formula & symmetry & system & functional & remark & result \\
\hline
C$_{8}$H$_{8}$DyNO$_{9}$(101) surface & P$\bar{1}$ & outermost layer O, subsurface O and H & r²SCAN+rVV10 & - & E$_{vac}$ − E$_{F}$ 3.23 eV \\
Lu$_{3}$B$_{5}$O$_{12}$ & Pmna & O$_{i}$ & DFT-HSE06 & - & double donor level (2+/+) above E$_{v}$ 0.84 eV; double donor level (2+/+) below E$_{c}$ 6.32 eV; donor level (+/0) above E$_{v}$ 0.95 eV; donor level (+/0) below E$_{c}$ 6.22 eV; acceptor level (0/−) above E$_{v}$ 3.69 eV; acceptor level (0/−) below E$_{c}$ 3.48 eV \\
high-temperature clinoenstatite (MgSiO$_{3}$) & - & O$_{i}$ & r²SCAN with HSE06 band edges & - & donor level (+/0) above E$_{v}$ 1.15 eV; donor level (+/0) below E$_{c}$ 5.43 eV; acceptor level (0/−) above E$_{v}$ 2.76 eV; acceptor level (0/−) below E$_{c}$ 3.82 eV; double acceptor level (−/2−) above E$_{v}$ 3.11 eV; double acceptor level (−/2−) below E$_{c}$ 3.47 eV \\
Cd$_{2}$GeSiP$_{4}$ & I$\bar{4}$ & Sm$_{Cd}$, Wyckoff 2c, x = 0, y = 0.5, z = 0.25, in the chemical potential limit that most favors the defect & r²SCAN with HSE06 band edges & - & ΔH$_{f}$ (E$_{F}$ = E$_{VBM}$ + E$_{g}$/2) 1.89 eV \\
Y$_{2}$WO$_{6}$(011) surface & P2$_{1}$2$_{1}$2$_{1}$ & outermost layer a half layer of O, subsurface O & DFT-r2SCAN & - & out-of-plane displacement of outer oxygen atoms (positive away from the slab centre) 0.07 Å \\
scheelite-type LuVO$_{4}$ & - & Cr$_{Lu}$ & r²SCAN with HSE06 band edges & - & triple donor level (3+/2+) above E$_{v}$ 0.69 eV; triple donor level (3+/2+) below E$_{c}$ 3.49 eV; double donor level (2+/+) above E$_{v}$ 0.83 eV; double donor level (2+/+) below E$_{c}$ 3.35 eV; donor level (+/0) above E$_{v}$ 0.97 eV; donor level (+/0) below E$_{c}$ 3.21 eV \\
wurtzite AlN & - & O$_{N}$–H$_{i}$ pair & PBE0 & at or just beyond a band edge in HSE06 & transition level (0/2−) above E$_{v}$ 6.03 eV; transition level (0/2−) below E$_{c}$ 0.29 eV \\
BaHfF6 & Cmme & neutral Hf vacancy, Hf-rich & DFT-r2SCAN & - & formation energy E$_{f}$ 22.84 eV \\
AgZnPS$_{4}$ & Pna2$_{1}$ & Co$_{Zn}$ & r²SCAN with HSE06 band edges & further charges may be stable & emission FWHM at 300 K for hole capture in charge state -1 0.29 eV \\
Ca$_{3}$NiMnO$_{6}$(10$\bar{1}$1) surface & R$\bar{3}$c & outermost layer Ca, subsurface O, from the bulk band edges & DFT-HSE06 & - & VBM depth below vacuum 5.35 eV \\
BaGe$_{2}$P$_{2}$(001) surface & P4$_{2}$mc & outermost layer a half layer of Ba, subsurface 2 Ge, from the bulk band edges & DFT-r2SCAN & - & VBM depth below vacuum 3.97 eV \\
Ba$_{6}$Te$_{3}$SeS$_{2}$ & C2/m & N$_{Se}$ & r²SCAN+rVV10 with HSE06 band edges & - & emission FWHM at 300 K for hole capture in charge state -1 0.41 eV \\